rhombohedral LaNiO3 by PBEsol+DMFT => max. long-lived d moment (PM state) 0.570 μ_B, largest instantaneous d-electron local moment 1.356 μ_B
trigonal Se8SnTaTi2 (space group No. 156), Bi at the Ti position (site 2 of 2), 16.7% Bi by OFR2 => DOS within ~0.4 eV of EF 0.341 states/eV per atom
La6OsI10 (space group P-1), neutral Os-on-I antisite (site 4 of 5), 34-atom cell, from the pure elements by DFT-PBEsol => formation enthalpy 5.26 eV
Ca4MgIn3 (space group R-3m), Hg substituting for In (14-fold site), 1 in 12 by v2-sregTM => DOS within ~0.4 eV of EF 0.507 states/eV per atom
monoclinic AgGaP2S6 (space group No. 5), ultrathin sheet, 1 layer by rVV10 => harmonic average of the effective mass of holes over crystal directions 1.011 m_0
(001) monoclinic Au3GaSn surface (space group No. 11), 8.6 Å film by MACE-MPA-0 (machine-learned potential) => surface energy γ 0.56 J m⁻²
monoclinic AsBe2P3Si2 (space group No. 5) by DFT-HSE06 => G_VRH 73.64 GPa, Young's modulus (Voigt–Reuss–Hill average) 176.4 GPa, E_mix (ref. BeSiP2 and BeSiAs2, both I-42d) 4.636 meV/atom, ν (Hill average) 0.198, isotropic aggregate VP 8.158 km/s, speed of sound (shear waves, polycrystal) 5.008 km/s
monoclinic F5VZn (space group No. 15), neutral F monovacancy (site 2 of 3), 28-atom cell by DFT-HSE06 (remark: doubtful) => calculated widest gap in the density of states around EF 2.127 eV